With r2SCAN-D4//ωB97X-D3(BJ), we obtain for gaseous W(NtBu)⁻ (quartet, anion of: (tert-butylimido)tungsten) (remark: the doublet is spin-contaminated, so the true gap may differ much) a doublet–quartet electronic energy gap (ED − EQ) of 0.34 eV. Calculations on gaseous Ru(OH)2⁺ (quartet, cation of: dihydroxoruthenium) with ωB97M-V//ωB97X-D3(BJ) (remark: a ground state's spin is unsure) yield a doublet–quartet electronic energy gap (ED − EQ) of 0.07 eV. With r2SCAN-D4//ωB97X-D3(BJ), we obtain for gaseous ReS2 (name: rhenium disulfide) (remark: the doublet is spin-contaminated, so the true gap may differ much) a doublet–quartet electronic energy gap (ED − EQ) of 0.33 eV. Calculations on gaseous RhCl3⁺ (quartet, cation of: rhodium trichloride) with B2GP-PLYP-D3(BJ)//ωB97X-D3(BJ) (remark: a ground state's spin is unsure) yield a doublet–quartet electronic energy gap (ED − EQ) of 0.19 eV. Calculations on gaseous TaI⁺ (quartet, cation of: tantalum monoiodide) with PBE0-D3(BJ)//ωB97X-D3(BJ) (remark: the doublet is spin-contaminated, so the true gap may differ much) yield a doublet–quartet electronic energy gap (ED − EQ) of 0.42 eV. Calculations on gaseous Mo(allyl)2⁻ (quartet, anion of: bis(allyl)molybdenum) with ωB97M-V//ωB97X-D3(BJ) (remark: a ground state's spin is unsure) yield a doublet–quartet electronic energy gap (ED − EQ) of 0.14 eV. With B2GP-PLYP-D3(BJ)//ωB97X-D3(BJ), we obtain for gaseous WMe3 (name: trimethyltungsten) (remark: the doublet is spin-contaminated, so the true gap may differ much) a doublet–quartet electronic energy gap (ED − EQ) of 0.52 eV. With PBE0-D3(BJ)//ωB97X-D3(BJ), we obtain for gaseous Mo(NtBu)H2⁻ (quartet, anion of: (tert-butylimido)dihydridomolybdenum) a doublet–quartet electronic energy gap (ED − EQ) of 0.33 eV. With PBE0-D3(BJ)//ωB97X-D3(BJ), we obtain for gaseous RhF⁻ (quartet, anion of: rhodium monofluoride) (remark: the doublet is spin-contaminated, so the true gap may differ much; a ground state's spin is unsure) a doublet–quartet electronic energy gap (ED − EQ) of 0.06 eV. Calculations on gaseous WHCl3⁻ (quartet, anion of: trichlorohydridotungsten) with ωB97M-V//ωB97X-D3(BJ) (remark: the doublet is spin-contaminated, so the true gap may differ much) yield a doublet–quartet electronic energy gap (ED − EQ) of 0.40 eV. Calculations on gaseous W(O)Me (name: methyloxotungsten) with r2SCAN-D4//ωB97X-D3(BJ) (remark: the doublet is spin-contaminated, so the true gap may differ much) yield a doublet–quartet electronic energy gap (ED − EQ) of 0.13 eV. Calculations on gaseous CoOCl⁺ (quartet, cation of: chlorooxocobalt) with ωB97M-V//ωB97X-D3(BJ) (remark: the doublet is spin-contaminated, so the true gap may differ much; a ground state's spin is unsure) yield a doublet–quartet electronic energy gap (ED − EQ) of 0.29 eV.